{"compound": "2H polytype of WSe₂ (P63/mmc) with antimony replacing 6.25% of the selenium (2.0×10²¹ dopant atoms per cm³)", "system": "periodically doped bulk layered solid, neutral dopants, cell held at the pristine r2SCAN+rVV10 size and shape, no spin-orbit interaction", "method": "TASK on r2SCAN+rVV10 geometries", "remark": "not checked against measurements", "magnetic moment per dopant [μB]": 0.77, "magnetic moment on Sb [μB]": 0.11, "magnetic moment on Sb's neighbors [μB]": 0.28}
{"compound": "c-BN", "system": "Mg_B–Mg_B pair, charge -1, spin 1/2, about C2v symmetry, nucleus: Mg with 4 N at 1.82 to 1.86 Å, part of the defect, 1.86 Å from the atom with the most spin, mean of 2 alike", "method": "HSE06", "remark": "the isotropic part lacks core polarization", "principal ²⁵Mg hyperfine value (smallest in size) [MHz]": 1.68, "principal ²⁵Mg hyperfine value (middle in size) [MHz]": 7.93, "principal ²⁵Mg hyperfine value (largest in size) [MHz]": 8.06}
{"compound": "additional O atom in a-Cu₅₀Zr₅₀", "system": "single cell, highest saddle point on the lowest-barrier percolation path, Zr neighbors at 1.98, 2.03 and 2.05 Å, no ZPE correction", "method": "PBEsol on rescaled r2SCAN geometries", "remark": "not checked against measurements; for H in metallic glasses such barriers are mostly above the measured ones; a learned potential made the glass", "activation energy of permeation (per atom, from triplet O2 gas) [eV]": -3.59}
{"compound": "bare W(110)", "system": "C atom (bonded to H and 2 C, and to 2 W of the surface; one of 3 alike) of intact adsorbed (benzene)(1,3-cyclohexadiene)ruthenium, coverage 0.88 per nm²", "method": "PBEsol ΔSCF on r2SCAN+rVV10 geometries", "remark": "not checked against measurements; partly dissociated, with a bond stretched by over 18%", "core-level C 1s binding-energy shift (relative to C bonded to H, 2 C and Ru in gaseous Ru(C6H6)(chd), a weighted mean over 8 such atoms, after adding the adsorbate-free surface's work function) [eV]": -0.50}
{"compound": "cleavage of Al(CH₃O)I* into Al(CH₃O)* + I* on a D0₂₃ ZrAl₃(110) slab terminated by Al", "method": "harmonic transition-state theory on RPBE//rev-vdW-DF2", "log10 of the forward rate constant in s⁻¹ (200 °C)": 7.1, "log10 of the forward rate constant in s⁻¹ (300 °C)": 8.0, "log10 of the forward rate constant in s⁻¹ (400 °C)": 8.7, "log10 of the backward rate constant in s⁻¹ (300 °C, per site at unit coverages)": 11.3}
{"compound": "reaction [Hg(C₂H₃O₂)(H₂O)₃]⁺(aq) ⇌ [Hg(C₂H₃O₂)(OH)(H₂O)₂](aq) + H⁺(aq)", "system": "ligand, in any protonation state: acetate", "method": "DLPNO-CCSD(T)/CBS//B3LYP-D4 plus ωB97M-V/SMD solvation with no outer waters and a literature proton hydration energy", "remark": "the same calculation in ωB97M-V/SMD missed its lab check; the method's mean absolute error on like measurements is 4.4 log units", "pKa at 25 °C": -2.0}
{"compound": "decomposition of surface-bound HCOOH to surface-bound CHOH and O on Ru(0001) with 5.9 coadsorbed Cl atoms per nm²", "system": "surface cell area 1.02 nm²", "method": "RPBE//rev-vdW-DF2", "remark": "any barrier to entering the layer is left out", "energy of the transition state relative to the gas-phase reactant [eV]": 1.34}
{"compound": "reaction Mo(acac)3(g) + 15/16 Si2H6(g) → Mo(s) + 15/8 SiH3OC(CH3)(CHC(CH3)(O))(g) + 9/16 CH2CCHCCH(g) + 9/16 CH3CHO(g) + 27/16 HCHO(g)", "system": "acac: acetylacetonate", "method": "ωB97M-V with measured sublimation enthalpies", "remark": "this method missed its lab check", "reaction enthalpy at 298 K [eV]": 3.75}
{"compound": "(-111) crystal plane of beta-phase ZrF₄, as a surface", "system": "ligand transfer F* + SiCl2(CH3)2 → Cl* + SiFCl(CH3)2, which hands Cl to a top Zr atom (originally bonded to 6 F), 1.80 nm² surface cell", "method": "r2SCAN+rVV10", "remark": "not checked against measurements", "adsorption energy before reaction (negative if bound) [eV]": -0.70, "reaction energy (from the separated reactants to the separated products) [eV]": -0.20, "reaction energy (from the separated reactants to the adsorbed products, before desorption) [eV]": -0.73, "desorption energy of the gaseous product [eV]": 0.53}
{"compound": "missing oxygen atom near the interface of o-HfO₂(100) on a-Al₂O₃", "system": "0.1 Å into orthorhombic HfO₂ from interface 2, site bonded to 1 Al + 2 Hf", "method": "HSE06", "remark": "one site in one model; this method missed its lab check", "isotropic Hf-177 hyperfine coupling of the atom with the most spin (charge state -1) [MHz]": -30.8}
{"compound": "AlH(CH₃)₂* → Al(CH₃)₂* + H* on I-precovered, Al-terminated Al₃Ta(110) (5.7 I/nm²)", "system": "surface cell area 1.4 nm²", "method": "rev-vdW-DF2", "Al-H distance in the transition state (breaking bond) [Å]": 2.25, "magnitude of the transition state's imaginary frequency (rigid slab) [cm-1]": 15, "net Bader charge on the adsorbate in the transition state [e]": 0.16, "zero-point correction to the forward barrier [eV]": -0.05}
{"compound": "Si(111):H with one H on every top-layer Si atom, after uptake of 5.2 HF per nm²", "system": "removal of one surface atom as SiF2(g), 1.15 nm² surface cell", "method": "rev-vdW-DF2//r2SCAN+rVV10", "remark": "not checked against measurements; a rebuilt layer, which a real surface needn't reach; an upper bound", "removal energy (at the easiest site found, with any ligands taken from the surface) [eV]": 1.74}
{"compound": "a-InGaZnO (In:Ga:Zn = 2:1:3)", "system": "Zn atom (bonded to 4 O; 3.95 Å from the defect) at interstitial H (charge -1; as a hydroxyl; nearest metals Zn at 2.4 Å, Zn at 2.5 Å, Ga at 2.5 Å, In at 2.8 Å and Ga at 3.0 Å)", "method": "r2SCAN", "remark": "not checked against measurements; a learned potential made the glass; metals trap two of the electrons, and in HSE06 such forms are almost never as stable as charge +1; includes a lasting rearrangement of the glass; without the cell's charged background, about 0.2 eV higher per unit of positive charge; with the core hole its sign may differ", "initial-state Zn 1s binding-energy shift (relative to its element's mean in the defect-free film) [eV]": 0.21, "initial-state Zn 1s binding-energy shift (relative to the same atom without the defect) [eV]": -0.06}
{"compound": "wurtzite AlN", "space_group": "P6₃mc", "system": "Be_Al–C_N pair, charge +1, spin 1/2, about Cs symmetry, nucleus: Al with 3 N at 1.85 to 1.91 Å and 1 C at 2.23 Å, 2.23 Å from the atom with the most spin, mean of 2 alike", "method": "PBEsol on HSE06 geometries", "remark": "this charge is never the stable one; the isotropic part lacks core polarization", "isotropic ²⁷Al hyperfine coupling a [MHz]": 58.4, "axial ²⁷Al hyperfine coupling b (A∥ = a + 2b) [MHz]": 9.51}
{"compound": "orthorhombic antipolar Hf₀.₅Zr₀.₅O₂ (space group No. 61, Pbca) containing lanthanum on 12.5% of its cation sites and charge-balancing oxygen vacancies on 3.12% of its O sites", "system": "in-plane lattice fixed to the polar phase's (001) plane at -2% biaxial strain, most stable orientation of this phase, one Hf₁₄Zr₁₄La₄O₆₂ special quasirandom structure", "method": "PBEsol", "remark": "not checked against measurements", "shortest edge of the pseudocubic cell [Å]": 5.004, "middle edge of the pseudocubic cell [Å]": 5.173, "longest edge of the pseudocubic cell [Å]": 5.303}
{"compound": "orthorhombic Hf0.5Zr0.5O2(100) on amorphous SiO2", "system": "O atom (bonded to 1 Si at 1.60 Å and 1 Hf at 2.03 Å with an angle of 100°; 4.4 Å from the defect's centre; 0.7 Å into the amorphous SiO2 from the interface) at an O vacancy (charge 0; 0.6 Å into the amorphous SiO2 from the interface) in a stack", "method": "HSE06 ΔSCF", "remark": "atoms' shifts narrowly missed their lab check; one small model of the interface; the alloy is an ordered stand-in; includes a wider rearrangement of the stack; includes this model's interface dipole", "core-level O 1s binding-energy shift (relative to the mean line inside the orthorhombic Hf0.5Zr0.5O2 without the defect) [eV]": -0.31}